{"compound": "monoclinic ordered K0.5Na0.5SbO2", "space_group": "C2, monoclinic", "method": "hybrid DFT (HSE06)", "remark": "doubtful: it includes the strain energy of another functional's geometry", "ΔE_mix vs. C2/c KSbO2 and C2/c NaSbO2 [meV atom⁻¹]": 8.581}